First-principles data

We ran PBEsol on the band of the Hf-O stretch of O bonded to Hf and Sn (one mode per cell) at the reacting site after the step Sn-O-H* + HfCl4 → Sn-O-HfCl3* + HCl (earlier: SnCl4 binds at O-H and loses Cl as HCl, then H2O replaces the grafted group's Cl with OH, releasing HCl (three times)) on α-cristobalite SiO2(101) with 4.9 single silanols per nm² (1.6 nm² cell) (remark: the product may have lower forms) and found that its mean length of the stretching bonds is 1.979 Å.